Computed values

At the r2SCAN+rVV10 level, one Kr atom in low-k organosilicate glass (SiCOH) with a 2:3 CH3:Si ratio (Si₂₇C₁₈O₄₅H₅₄ supercell) (guest stationary in the most stable position of one cell, its centre 2.64 Å from the nearest atom of the empty glass, nearest guest–host pair Kr–H at 2.87 Å) (remark: the glass is a bond-switching model) shows a harmonic wavenumber of the guest with the glass held still (highest mode) of 70 cm-1, a harmonic wavenumber of the guest with the glass held still (2nd highest mode) of 60 cm-1 and a harmonic wavenumber of the guest with the glass held still (3rd highest mode) of 40 cm-1. At the r2SCAN level, the Al vacancy on Al-terminated D019 Al3Y(10-11) (unreconstructed surface, lowest-energy termination) (remark: not checked against measurements; uses lower magnetic states in which it wasn't relaxed; this ideal face wouldn't be stable in equilibrium) shows a Vineyard attempt frequency (across [010]) of 14 THz and a magnitude of the saddle's imaginary frequency (across [010]) of 2.2 THz. According to RPBE on rescaled r2SCAN geometries, the substitutional-interstitial Mg-H pair (Mg on the Cu site) in Cu [Fm3̄m] (cell with 108 lattice sites, defect–defect distance 2.02 Å, 4 bridging host atoms, H 5-fold coordinated to Cu) (remark: not checked against measurements) has a binding energy (positive if they attract) of -0.004 eV. At the r2SCAN+rVV10 level, ZrCl4 adsorbed on bare CoSi2(111), ending in a Si-Co-Si trilayer (coverage 0.91 per nm², reacted: split into ZrCl3 (on Co and Si) and Cl (on Co and Si), 1 Zr-Cl bond opened) (remark: not checked against measurements; other products may be lower) shows a reactive adsorption energy from the gas (negative if exothermic) of -1.79 eV. According to BEEF-vdW on rescaled rev-vdW-DF2 geometries, Ir_Si in TiSi₂(111) (C54 phase, Si termination, depth 4.4 Å) (axes chosen so that a < b < c) (remark: the same calculation in rev-vdW-DF2 missed its lab check on pure metals; the clean surface is partly reconstructed) has a substitution energy (Ir taken from solid Ir, Si returned to solid Si) of 0.58 eV. According to RPBE-D3//r2SCAN+rVV10, Cl2 adsorbed on bare α-Al2O3(0001) (coverage 0.73 per nm², reacted: split into Cl (on O) and Cl (on Al), 1 Cl-Cl bond opened) (remark: not checked against measurements; other products may be lower) has a reactive adsorption energy from the gas (negative if exothermic) of -0.81 eV. At the r2SCAN+rVV10 level, the reaction MoO2(acac)2 → C10H13MoO6* + H* (by C-H scission; MoO2(acac)2 = bis(acetylacetonato)dioxomolybdenum) on bare W(110) surface (1.48 nm² supercell) (remark: not checked against measurements; other bonds change too) shows a reaction energy (from the separated reactants to the adsorbed products) of -7.36 eV. According to rev-vdW-DF2, cyclo[CCCH₂CH₂CCCH₂CH₂](ads) + O(ads) → cyclo[CCCH₂CH₂CCCH₂CH](ads) + OH(ads) on Ir(211) (remark: not checked against measurements) has a reaction energy (each species adsorbed separately) of -0.20 eV.